First-principles data

BH₃ on θ = 0.25 ML O (hcp hollows, 2×2) on Ru(0001), non-dissociative adsorption, θ = 0.99 nm⁻² by vdW-DF2 (remark: not checked against measurements; at best metastable, as a reacted form is lower in r2SCAN+rVV10) -> adsorption energy E_ads, with ½ E(B₂H₆) as the adsorbate reference -0.36 eV
Br⁻ + CrBr⁺ ion-pair channel of gas-phase CrBr₂ under electron impact by CCSD(T)//ωB97X-D3(BJ) (remark: not checked against measurements) -> thermodynamic threshold (T = 0 K) 8.20 eV
amorphous InGaZnO4 of low density (5.24 g/cm³), O atom (bonded to 3 In and 1 Ga at 1.92 to 2.47 Å), defect-free, quenched sample 6 by r2SCAN with semicore states (remark: such values missed their lab check; a learned potential made the glass) -> ¹⁷O quadrupolar coupling constant C_Q 3.76 MHz
*CNH₂ → *NH₂ + *C on δ-Ni₂Si(100) (Ni-terminated, cell axes b < a < c) by r2SCAN+rVV10//rev-vdW-DF2 (remark: not checked against measurements) -> ΔE of reaction with adsorbates at infinite separation -0.14 eV
amorphous SiO₂ film surface with an areal OH density of 4.1/nm², H2 adsorbed on a full inhibitor layer of ethanol (bound by EtOH + OH* → C2H5O* + H2O; 3.4 per nm²), 1.45 nm² surface unit cell, gas-phase pressure of 10 Pa by transition-state theory on HSE06-D3(BJ)//r2SCAN+rVV10 (remark: r2SCAN+rVV10 missed its lab check on layers' densities and losses; one patch of a glass that a learned potential made; the slab has a lower form) -> log10 θ_eq of the intact molecule at 250 °C, neglecting reactions -6.8
single GeSe sheet adopting the SnS crystal structure, fixed-cell homogeneous polarization reversal path at a biaxial strain of -2% by LDA (remark: not checked against measurements) -> polarization switching barrier 9.12 meV per 4-atom cell
CuAl in C2/m, monoclinic, (310) slab, outer planes as cut: Al/Cu/Cu/Al2 at depths of 0.0/0.2/0.5/0.9 Å, axes: 12.1 × 4.1 × 6.9 Å by RPBE//rev-vdW-DF2 (remark: not checked against measurements) -> vacuum work function 4.12 eV
Ge(110) covered with hydrogen except at the reacting site, band of the rock of GeH3 bonded to Ge (2 modes per cell) at the reacting site after the step GeH4(g) → GeH3* + H* (at two bonded surface atoms (bare Ge and bare Ge)), 1.4 nm² supercell by PBEsol (remark: not checked against measurements; the product may have lower forms) -> per-cell infrared absorption intensity for light polarized normal to the surface 1.7 km/mol
unsupported (011) nanosheet comprising 8 cationic layers of m-ZrO₂ (P21/c), replacement of 3 O by 2 N at an areal density of 1 per 38 Å² on each face by HSE06 on r2SCAN+rVV10 geometries (remark: not checked against measurements; the k-mesh can miss a band edge) -> mean IE of the two faces 5.62 eV, EA (average of both surfaces) 1.42 eV, computed bandgap energy (counting any surface states) 4.19 eV
m-hafnium oxide, C interstitial, charge -1, spin 1/2, about C1 symmetry, nucleus: C with 1 O at 1.43 Å and 3 Hf at 2.17 to 2.51 Å, part of the defect and with the most spin by r2SCAN on HSE06 geometries (remark: this charge is never the stable one) -> Voronoi spin population of the atom 0.590 electrons
single PtS₂ sheet placed on a single polar sheet of CuInP₂S₆, (√3×√3)R30° on (1×1), polar layer strained to fit, with PtS₂ on its Cu-free face and its dipole pointing away from that face by optB86b-vdW (remark: not checked against measurements) -> valence band offset (PtS₂ VBM minus polar-layer VBM) 0.229 eV, PtS₂ VBM with respect to the vacuum level below the polar layer -5.774 eV, conduction band offset ΔE_c (PtS₂ minus polar layer) 0.271 eV, PtS₂ CB edge vs. vacuum below the polar layer -4.126 eV
native copper oxide modeled as Cu₂O(100) with 5.6 bridging OH nm⁻², reaction AlMe3 → C3H8Al* + H* (by C-H scission; AlMe3 = trimethylaluminium), 1.43 nm² surface unit cell by r2SCAN+rVV10 -> Bader charge of the reacting Cu atom at the transition state 0.46 e, Bader charge of the reacting O atom at the transition state -1.18 e, Bader charge of the reacting C atom at the transition state -1.03 e, Bader charge of the reacting H atom at the transition state 0.51 e